DFT results

According to RPBE, C diffusion along the coincidence interface of Mo(110) with TiN(001) (matched at 12:10 surface cells, rotated by 26.2°, TiN strained by -1.9% and -4.1%) (remark: the same calculation in r2SCAN missed its lab check; an idealized interface) has a C interstitial migration barrier along [-111] of 2.10 eV and a C interstitial migration barrier along [1-12] of 2.10 eV.
According to rev-vdW-DF2, diffusion of carbon in bulk copper (remark: the same calculation in r2SCAN missed its lab check) has an interstitial C hop barrier of 1.08 eV.
According to DFT-PBEsol, diffusion of C along the (20-21)[1-210] symmetric tilt GB in hcp Ru (remark: the same calculation in r2SCAN missed its lab check) has a C interstitial migration barrier along [1-210] of 0.97 eV and a C interstitial migration barrier along [10-1-4] of 2.76 eV.
According to DFT (r2SCAN), C diffusion along the coincidence interface between Mo (110) and the Ta-terminated (0001) face of WC-type TaN (coincidence-site match of 15:14 surface cells, θ = 0.4°, TaN strain 1.4%, -0.7%) (remark: this method missed its lab check; an idealized interface) has a C interstitial migration barrier along [-111] of 2.93 eV and a C interstitial migration barrier along [1-12] of 2.93 eV.
At the DFT-PBEsol level, C diffusion along the bcc W Σ3[1-10](111) STGB (remark: the same calculation in r2SCAN missed its lab check) shows a C interstitial migration barrier along [1-10] of 2.63 eV and a C interstitial migration barrier along [11-2] of 2.63 eV.
At the DFT-PBEsol level, C diffusion along the Σ17 (410)[001] symmetric tilt grain boundary in fcc Ag (remark: the same calculation in r2SCAN missed its lab check) shows a C interstitial migration barrier along [001] of 0.37 eV and a C interstitial migration barrier along [1-40] of 1.04 eV.
At the DFT-PBEsol level, interphase-boundary diffusion of C along the coincidence-matched Cu(111)/Ru(0001) interface (13:12 coincidence cell, rotation angle 16.1°, Ru strained by -2.7% and -2.7%) (remark: the same calculation in r2SCAN missed its lab check; an idealized interface) shows a C interstitial migration barrier along [-101] of 1.08 eV and a C interstitial migration barrier along [1-21] of 1.08 eV.
According to RPBE, C diffusion in fcc Ir (bulk) (remark: the same calculation in r2SCAN missed its lab check) has an interstitial C hop barrier of 1.49 eV.